Computed values

Within PET-OMat-S (machine-learned potential), Sr4P2BrI in R-3m, rhombohedral is found to have a formation enthalpy of -1.6 eV/atom.